Simulation summary

We ran PBEsol+D3 on AgInGeTe2S2 in No. 5 and found that its calculated E_gap is 0.52 eV.
When La3Y2LuSe3S3 in Cm is calculated with optB86b-vdW, the calculated E_gap is 0.00 eV.